TiTaCu (space group P4/nmm), (110) surface, slab: large
functional: RPBE
adsorption energy of H by RPBE: -0.88 eV
adsorption energy of OH by RPBE: -1.628 eV
adsorption energy of H less that of OH by RPBE: 0.75 eV

D8m pentatungsten trisilicide
functional: RPBE
adsorption energy of H by RPBE: -0.79 eV
adsorption energy of OH by RPBE: -1.261 eV
adsorption energy of H less that of OH by RPBE: 0.47 eV

Ca4Hg3Sb (space group I4/mmm), (100) surface
functional: RPBE
adsorption energy of H by RPBE: -0.33 eV
adsorption energy of S by RPBE: -2.04 eV
adsorption energy of H less that of S by RPBE: 1.71 eV

Al2CNb4 (space group Fd-3m), (111) surface
functional: RPBE
adsorption energy of H by RPBE: -0.976 eV

Co8Fe (space group I4/mmm), (301) surface
functional: RPBE
adsorption energy of H by RPBE: -0.44 eV

MnSn2 (space group I4/mcm), (100) surface, slab: large
functional: RPBE
adsorption energy of H by RPBE: -0.46 eV
adsorption energy of S by RPBE: -1.87 eV
adsorption energy of H less that of S by RPBE: 1.41 eV

Co2Hf5Te2 (space group Cmcm), (001) surface
functional: RPBE
adsorption energy of H by RPBE: -0.55 eV

Au6PdZn2 (space group P4_2/mnm), (301) surface
functional: RPBE
adsorption energy of H by RPBE: 0.04 eV
adsorption energy of OOH by RPBE: 3.941 eV
adsorption energy of H less that of OOH by RPBE: -3.90 eV